When the initial uptake of methylsilane with no inhibitor on bare Si(100), with buckled dimers (p(2×2)) versus amorphous Si2N2O with 1.7 NH2, 3.4 OH and 3.4 NH per nm² (gas-phase precursor at a pressure of 10 Pa) is calculated with transition-state theory on HSE06-D3(BJ)//r²SCAN+rVV10 (no better than guessing on published processes) (remark: r2SCAN+rVV10 missed its lab check on sticking probabilities; first steps on ideal surfaces, not a film's selectivity; one patch of a glass that a learned potential made; the slab has a lower form; this approach missed its lab check on selectivity; uptake on bare Si may be too low), the log10 of the uptake rate on bare Si over that on Si2N2O (400 °C) is 9.5 and the log10 of the uptake rate on bare Si over that on Si2N2O (500 °C) is 8.2.